Calculated properties

Task: estimate the RPBE ΔSCF on r2SCAN+rVV10 geometries result for a surface Rh atom (bonded to 9 Rh, and to C of the adsorbate; 0.1 Å above the adsorbate-free surface's top heavy atom) beside intact adsorbed CF3COOH on adsorbate-free Rh(111) (at a coverage of 1.01/nm²) (remark: its lab check passed, but had no case like this).
Answer: Fermi-referenced Rh 3d5/2 XPS binding energy calibrated to a single measured peak 307.04 eV and Rh 3d5/2 chemical shift referenced to the substrate's own Rh 3d5/2 line -0.18 eV